First-principles data

r2SCAN gives the (100) surface of fcc rhodium covered by an ordered hydrogen overlayer of one atom per primitive surface cell (primitive surface unit cell) (remark: the layer's order was imposed) an average Rh–H bond length between deposited atoms and the substrate of 1.75 angstrom.